Computed values

HSE06-D3(BJ) on r2SCAN+rVV10 geometries predicts that one N2 molecule on free-standing monolayer 1H-MoS2 with a vacancy of one Mo and all its six S neighbours (remark: r2SCAN+rVV10 missed its lab check on the few such cases measured; the empty opening is metastable; the gas bonds to the opening on its way, and may stay there; the molecule can also react with the sheet; partly strain, at r2SCAN+rVV10's lattice constant) has a penetration barrier relative to the physisorption minimum of 0.131 eV.